crystal  system  theory  remark  result
amorphous InZnO_x (In/Zn = 2/1)  O atom (bonded to 3 In and 1 Zn; 2.58 Å from the defect) at interstitial H (charge -1; as a hydroxyl; nearest metals Zn at 2.5 Å, Zn at 2.6 Å, In at 2.7 Å, In at 2.8 Å and In at 2.9 Å)  LAK on r²SCAN geometries  such values missed their lab check; a learned potential made the glass; metals trap two of the electrons, and in HSE06 such forms are almost never as stable as charge +1; includes a lasting rearrangement of the glass  C_Q(¹⁷O) 3.19 MHz
amorphous GaZnO_x (Ga/Zn = 2/1)  O atom (bonded to 3 Ga; 2.82 Å from the defect) at interstitial H (charge -1; as H on metal; nearest metals Ga at 1.6 Å, Ga at 2.0 Å, Ga at 2.5 Å, Ga at 3.1 Å and Zn at 3.4 Å)  HSE06 on r²SCAN geometries  such values missed their lab check; a learned potential made the glass; usually not the lowest form at this charge  C_Q(¹⁷O) 3.68 MHz
amorphous In-Ga-Zn oxide (In:Ga:Zn = 1:3:2)  O atom (bonded to 2 Ga and 1 Zn; 2.81 Å from the defect) at an O vacancy with one H 3.9 Å away (charge -1; as H on metal; the missing O was bonded to 2 Ga and 1 Zn; the metals nearest to the vacant site are Zn at 1.2 Å, Ga at 1.8 Å, Ga at 2.2 Å, Zn at 3.1 Å and Zn at 3.6 Å)  HSE06 on r²SCAN geometries  such values missed their lab check; a learned potential made the glass; metals trap two of the electrons, and in HSE06 such forms are almost never as stable as charge +1; includes a lasting rearrangement of the glass  C_Q(¹⁷O) 6.14 MHz
amorphous InZnO_x (In/Zn = 1/2)  O atom (neighbours Zn at 2.07 Å (which has 3 O), Zn at 2.07 Å (4 O), Zn at 2.11 Å (5 O), Zn at 2.13 Å (5 O), Zn at 2.32 Å (5 O); 2.67 Å from the defect) at an O vacancy (charge 0; the missing O was bonded to 4 Zn; nearest metals Zn at 1.4 Å, Zn at 1.6 Å, Zn at 1.7 Å, Zn at 2.3 Å and Zn at 3.1 Å)  r²SCAN  such values missed their lab check; a learned potential made the glass  C_Q(¹⁷O) -2.19 MHz; quadrupolar asymmetry parameter η_Q 0.73
amorphous indium gallium zinc oxide with an atomic ratio of In:Ga:Zn = 1:1:2  O atom (bonded to 1 Ga and 2 Zn; to 1 Ga and 3 Zn without the defect; 1.65 Å from the defect) at interstitial H (charge +1; as a hydroxyl; nearest metals Zn at 2.4 Å, Zn at 2.6 Å, Zn at 2.8 Å, Ga at 2.9 Å and In at 3.0 Å)  LAK on r²SCAN geometries  such values missed their lab check; a learned potential made the glass; includes a lasting rearrangement of the glass; the sign means little, as η is near 1  C_Q(¹⁷O) 2.78 MHz
amorphous InZnO_x (In/Zn = 1/5)  O atom (bonded to 1 In and 4 Zn; to 4 Zn without the defect; 3.81 Å from the defect) at an O vacancy holding one H (charge -1; as H on metal; the missing O was bonded to 2 In and 2 Zn; nearest metals Zn at 1.8 Å, In at 2.3 Å, In at 2.4 Å, Zn at 2.7 Å and Zn at 3.6 Å)  r²SCAN  such values missed their lab check; a learned potential made the glass; it may ionize in a larger cell; metals trap two of the electrons, and in HSE06 such forms are almost never as stable as charge +1  C_Q(¹⁷O) 2.81 MHz; quadrupolar asymmetry parameter η_Q 0.24
amorphous Ga-Zn oxide (Ga:Zn = 1:2)  O atom (bonded to 1 Ga and 3 Zn; 3.77 Å from the defect) at interstitial H (charge +1; as a hydroxyl; nearest metals Zn at 2.5 Å, Ga at 2.5 Å, Zn at 2.6 Å, Zn at 2.9 Å and Zn at 3.1 Å)  r²SCAN  such values missed their lab check; a learned potential made the glass  C_Q(¹⁷O) -2.39 MHz; quadrupolar asymmetry parameter η_Q 0.65
amorphous In-Ga oxide (In:Ga = 1:2)  O atom (bonded to 2 In and 2 Ga; 3.31 Å from the defect) at an O vacancy (charge 0; the missing O was bonded to 2 In and 1 Ga; nearest metals In at 1.6 Å, Ga at 1.8 Å, In at 2.7 Å, Ga at 3.0 Å and Ga at 3.3 Å)  LAK on r²SCAN geometries  such values missed their lab check; a learned potential made the glass  C_Q(¹⁷O) 1.56 MHz
amorphous GaZnO_x (Ga/Zn = 1/1)  O atom (bonded to 4 Zn; 3.94 Å from the defect) at an O vacancy holding two H (charge 0; as two H on metals; the missing O was bonded to 2 Ga and 1 Zn; nearest metals Ga at 1.8 Å, Ga at 2.1 Å, Zn at 2.1 Å, Ga at 3.5 Å and Zn at 3.7 Å)  HSE06 on r²SCAN geometries  such values missed their lab check; a learned potential made the glass  C_Q(¹⁷O) 2.02 MHz
amorphous InZnO_x (In/Zn = 5/1)  O atom (bonded to 4 In; 3.15 Å from the defect) at interstitial H (charge -1; as H on metal; nearest metals In at 1.8 Å, In at 2.3 Å, In at 2.4 Å, In at 3.6 Å and In at 3.7 Å)  r²SCAN  such values missed their lab check; a learned potential made the glass; usually not the lowest form at this charge; includes a lasting rearrangement of the glass  C_Q(¹⁷O) 1.07 MHz; quadrupolar asymmetry parameter η_Q 0.29
amorphous indium gallium zinc oxide with an atomic ratio of In:Ga:Zn = 3:1:2  O atom (bonded to 1 Ga and 3 Zn; 3.60 Å from the defect) at an O vacancy with one H 2.8 Å away (charge -1; as H on metal; the missing O was bonded to 2 In, 1 Ga and 1 Zn; the metals nearest to the vacant site are In at 1.5 Å, In at 2.1 Å, Zn at 2.2 Å, Ga at 2.2 Å and Ga at 3.4 Å)  HSE06 on r²SCAN geometries  such values missed their lab check; a learned potential made the glass; metals trap two of the electrons, and in HSE06 such forms are almost never as stable as charge +1  C_Q(¹⁷O) -3.22 MHz
am-Ga₂O₃  O atom (bonded to 3 Ga at 1.84 to 2.13 Å), quenched sample no. 5, free of defects  HSE06 on r²SCAN geometries  such values missed their lab check; a learned potential made the glass  C_Q(¹⁷O) 6.66 MHz
amorphous InGaO_x (In/Ga = 1/1)  O atom (neighbours Ga at 1.85 Å (which has 4 O), In at 2.15 Å (5 O), In at 2.22 Å (6 O), In at 2.23 Å (5 O); 1.47 Å from the defect) at an O vacancy (charge +2; the missing O was bonded to 3 In and 1 Ga; nearest metals In at 2.0 Å, In at 2.1 Å, Ga at 2.3 Å, In at 2.5 Å and Ga at 3.3 Å)  LAK on r²SCAN geometries  such values missed their lab check; a learned potential made the glass  C_Q(¹⁷O) 1.48 MHz; quadrupolar asymmetry parameter η_Q 0.43
amorphous indium gallium zinc oxide with an atomic ratio of In:Ga:Zn = 3:2:1  O atom (neighbours Ga at 1.80 Å (which has 4 O), Ga at 1.89 Å (3 O), Zn at 1.94 Å (4 O); 3.0 Å from the defect) at an O vacancy (charge 0; the missing O was bonded to 1 In, 1 Ga and 1 Zn; nearest metals Zn at 1.5 Å, Ga at 1.7 Å, In at 2.5 Å, In at 3.1 Å and Ga at 3.4 Å)  LAK on r²SCAN geometries  such values missed their lab check; a learned potential made the glass  C_Q(¹⁷O) 4.86 MHz; quadrupolar asymmetry parameter η_Q 0.36
amorphous In-Zn oxide (In:Zn = 1:3)  O atom (bonded to 2 In and 2 Zn; 3.15 Å from the defect) (the lower in coupling of 2 such) at an O vacancy holding one H (charge -1; as H on metal; the missing O was bonded to 2 In and 1 Zn; nearest metals Zn at 1.9 Å, In at 2.1 Å, In at 2.2 Å, Zn at 2.6 Å and Zn at 2.9 Å)  r²SCAN  such values missed their lab check; a learned potential made the glass; it may ionize in a larger cell; metals trap two of the electrons, and in HSE06 such forms are almost never as stable as charge +1  C_Q(¹⁷O) 1.84 MHz; quadrupolar asymmetry parameter η_Q 0.57
amorphous In-Ga-Zn oxide (In:Ga:Zn = 2:1:3)  O atom (bonded to 2 In and 2 Zn; 3.43 Å from the defect) at an O vacancy (charge 0; the missing O was bonded to 3 In and 1 Zn; nearest metals Zn at 1.9 Å, In at 1.9 Å, In at 2.1 Å, In at 2.3 Å and Ga at 3.3 Å)  r²SCAN  such values missed their lab check; a learned potential made the glass  C_Q(¹⁷O) 3.67 MHz; quadrupolar asymmetry parameter η_Q 0.57